First-principles data

Task: estimate the r²SCAN result for a (110)-oriented A15 trichromium silicide surface (Cr termination above Cr and Cr).
Answer: work function φ 4.05 eV
Experimentally, Cr3Si (phase not stated) has a work function of 3.23 eV (1400 K, thermionic emission).

Q: What does r²SCAN give for a (110) slab of AgPdF5 (silver palladium fluoride) (Immm, No. 71) (F termination above AgPdF2)?
A: The work function φ is 7.06 eV.

Task: estimate the r²SCAN result for a (110) slab of Mg2CoRh5B2 (magnesium cobalt rhodium boride) (P4/mbm, No. 127) (half a plane of Co termination above MgRh2).
Answer: work function φ 4.40 eV

Q: What does r²SCAN give for a (01-12)-oriented NiCr3S6O24 surface (R3, No. 146) (half a plane of O termination above O)?
A: The work function φ is 8.00 eV.

Q: What does r²SCAN give for a (001) slab of Co-Ga compound Co5Ga3 (Cmmm, No. 65) (Co3Ga termination above Co2Ga2)?
A: The work function φ is 4.60 eV.

Task: estimate the r²SCAN result for a (11-20) slab of Sc2Co12P7 (scandium cobalt phosphide) (P-6, No. 174) (Sc (out of Sc2P) termination above CoP).
Answer: work function φ 3.74 eV

Q: What does r²SCAN give for a (011) slab of Y-Ni-Ga compound Y2Ni2Ga (Immm, No. 71) (Y termination above Ni)?
A: The work function φ is 2.90 eV.

Task: estimate the r²SCAN result for the (10-10) surface of RhSn4 (P3121) (ending in Sn over Rh).
Answer: work function φ 4.31 eV

Task: estimate the r²SCAN result for a (010) slab of LaPtSi2 (lanthanum platinum silicide) (Cmcm, No. 63) (half a plane of La termination above Si).
Answer: work function φ 2.40 eV

Q: What does r²SCAN give for a (010) slab of Pt-Cd compound Pt3Cd (Cmmm, No. 65) (2 Pt termination above PtCd)?
A: The work function φ is 5.54 eV.

Q: What does r²SCAN give for the (001) surface of LaMgPdGe2 (I-4m2) (ending in half a plane of Ge over MgPd)?
A: The work function φ is 4.26 eV.

Q: What does r²SCAN give for the (10-11) surface of EuGe2-type CaSi2 (P-3m1) (ending in Si over Ca)?
A: The work function φ is 3.58 eV.